DFT results

With r²SCAN, we obtain for Mn4VN5 (space group P63/mmc) a density of 6.26 g/cm³, an energy above the lowest-energy combination of other phases of 52 meV/atom, an atomisation energy per atom of 4.84 eV/atom and a total density of states (TDOS) at EF of 0.28 per eV per atom.
Calculations on LaAlSi (space group I4_1md) with r²SCAN yield a density of 4.68 g/cm³, an energy above the lowest-energy combination of other phases of -56 meV/atom, an atomisation energy per atom of 4.81 eV/atom and a total density of states (TDOS) at EF of 0.11 per eV per atom.